Within one-shot HSE06 on r²SCAN+rVV10 orbitals and geometries, a Pca2_1 ZrO2 (111) slab in vacuum (6 cation layers) (polar axis c, with 1 × (OH⁻ added on the positive face and H⁺ added on the negative face), doped with 1 Al for Zr and 1 interstitial H per 46 Å² cell, dopants in the outermost cation layer at the polarization's negative face) (remark: the same calculation in r2SCAN+rVV10 missed its lab check; includes a lasting rearrangement of the host) is found to have an E_seg (referenced to the film center, negative if favorable) of -1.240 eV per Al.